Computed values

| Crystal | System | Method | Remark | Result |
|---|---|---|---|---|
| La2O3(0001) (hexagonal phase, clean surface) | surface O atom (bonded to 3 La, and to Mo of the adsorbate; 0.3 Å above the adsorbate-free surface's top heavy atom) beside intact adsorbed MoO2Cl2, θ = 0.83 nm⁻² | HSE06 ΔSCF on r²SCAN+rVV10 geometries | its lab check passed, but had no case like this; a little less sure, as it converged slowly | O 1s core-level binding energy (CLBE, from the surface's pre-adsorption vacuum level, aligned to one measured peak) 534.96 eV |
| clean Pt(111) | O atom (bonded to H and C, and to Pt of the surface) of intact adsorbed iPrOH, θ = 0.94 nm⁻² | RPBE ΔSCF on r²SCAN+rVV10 geometries | - | O 1s binding energy (referenced to the Fermi level, calibrated to one measured line) 532.16 eV |